Computed values

We ran r2SCAN+U+rVV10 on CsZn2CrI8 (space group R-3, #148) and found that its ⟨q_Bader⟩(Cs) is 0.85 e, its ⟨q_Bader⟩(Zn) is 0.80 e, its ⟨q_Bader⟩(Cr) is 1.26 e and its ⟨q_Bader⟩(I) is -0.46 e.

We ran r²SCAN on La3MgGa2 (space group P4/mmm) and found that its ⟨q_Bader⟩(La) is 1.07 e, its ⟨q_Bader⟩(Mg) is -0.46 e and its ⟨q_Bader⟩(Ga) is -1.37 e.

When KNp6O18 (space group P1, #1) is calculated with r2SCAN+U, the ⟨q_Bader⟩(K) is 0.92 e, the ⟨q_Bader⟩(Np) is 2.88 e and the ⟨q_Bader⟩(O) is -1.01 e.

We ran r2SCAN+rVV10 on TaS5 (space group P21/m) and found that its ⟨q_Bader⟩(Ta) is 2.06 e and its ⟨q_Bader⟩(S) is -0.41 e.

When La7CoCl12 (space group R-3, #148) is calculated with r2SCAN+rVV10, the ⟨q_Bader⟩(La) is 1.66 e, the ⟨q_Bader⟩(Co) is -2.33 e and the ⟨q_Bader⟩(Cl) is -0.77 e.

When Hg2AsBr (space group Pmma, #51) is calculated with r2SCAN+rVV10, the ⟨q_Bader⟩(Hg) is 0.31 e, the ⟨q_Bader⟩(As) is -0.07 e and the ⟨q_Bader⟩(Br) is -0.56 e.

When Sr3PtSb2 (space group Pnma, #62) is calculated with r2SCAN+rVV10, the ⟨q_Bader⟩(Sr) is 1.37 e, the ⟨q_Bader⟩(Pt) is -1.31 e and the ⟨q_Bader⟩(Sb) is -1.40 e.

When Cu3Au-type HfIr3 is calculated with r²SCAN, the ⟨q_Bader⟩(Hf) is 1.90 e and the ⟨q_Bader⟩(Ir) is -0.63 e.

When C11H10N2O2 (space group Cc, #9) is calculated with r2SCAN+rVV10, the ⟨q_Bader⟩(C) is 0.38 e, the ⟨q_Bader⟩(H) is 0.08 e, the ⟨q_Bader⟩(O) is -1.18 e and the ⟨q_Bader⟩(N) is -1.28 e.

We ran r²SCAN on Ce5CmN6 (space group C2/m) and found that its ⟨q_Bader⟩(Ce) is 1.77 e, its average QTAIM charge on Cm is 1.68 e and its ⟨q_Bader⟩(N) is -1.76 e.

We ran r²SCAN on NiIrPt2 (space group Cmmm, #65) and found that its ⟨q_Bader⟩(Ni) is 0.52 e, its ⟨q_Bader⟩(Ir) is -0.01 e and its ⟨q_Bader⟩(Pt) is -0.25 e.

When ScHfPd4 (space group C2/m, #12) is calculated with r²SCAN, the ⟨q_Bader⟩(Sc) is 1.64 e, the ⟨q_Bader⟩(Hf) is 1.76 e and the ⟨q_Bader⟩(Pd) is -0.85 e.